DFT results

At the HSE level, SrY2F8 (C2) shows a calculated widest gap near the Fermi level of 8.891 eV and a calculated gap between filled and empty levels of 8.891 eV. At the HSE level, an Al(Ni)^{0} center (site 1 of 2) in Ni2CuAl3 (P21/m) (24-site supercell) shows a density of states within about 0.4 eV of the Fermi level of 0.185 states/eV per atom. At the r²SCAN+rVV10 level, a Se(O) center in Rb2IrO2F4 (C2/m) (on 1 of 8 sublattice sites) shows a net spin moment of the cell of 4 μB and a largest spin moment on one atom of 0.552 μB. According to PET-OMat-S (machine-learned potential), Sr2Ca2Zn3 (R-3m) has a lowest optical phonon at the zone centre (negative if imaginary) of 63.30 cm⁻¹. According to r²SCAN+SOC, Sn substituting for V in VRh3 (Pm-3m) (1 in 8) has a substitution energy of 0.39 eV. At the EV93 level, an ordered Hf0.25Zr0.5Ti0.25N(11-20) slab (P-6m2) (thickness t = 7.7 Å) shows a density of states within about 0.2 eV of the Fermi level of 0.492 states/eV per atom. At the GGA-PBEsol level, a Hg(Ga) center in Cr6GaAs (Pm-3) (on 1 of 4 sublattice sites) shows a density of states within about 0.4 eV of the Fermi level of 0.798 states/eV per atom. According to rVV10, a freestanding sheet of OsOCl2 (Immm) (3-layer slab) has a cleavage energy of 0.38 J/m².